Calculated properties

crystal	system	theory	remark	mean Cl-Hf ICOHP for added Cl bonded to 2 Hf [eV]	mean Cl-Hf bond order (ICOBI) for added Cl bonded to 2 Hf
hydroxylated monoclinic HfO$_{2}$ (-111) slab, 2.3 terminal OH and 2.3 bridging OH per nm², 3.1 OH per nm² replaced by Cl	1.31 nm² cell	r2SCAN+rVV10	from a provisional projection	-2.80	0.43